Computed values

CsYSe$_{2}$ [R$\bar{3}$m] by PBEsol → lowest Γ-point phonon frequency excluding acoustic modes (imaginary reported as negative) 57.96 cm-1, average ε$_{∞}$ 5.831, average κ$_{L}$ at 300 K 2.487 W/mK, lattice thermal conductivity perpendicular to the c axis at 300 K 2.784 W/mK, c-axis phonon thermal conductivity κ$_{ph}$ at T = 300 K 1.893 W/mK, isotopically pure lattice thermal conductivity κ$_{pure}$ at 300 K, averaged over x, y and z 2.500 W/mK